DFT results

| compound | space group | case | functional | substitution energy E_sub [eV] |
|---|---|---|---|---|
| scheelite-type LuVO4 | I41/a | Dy substituting for Lu, 1 in 4 | PBEsol | 0.23 |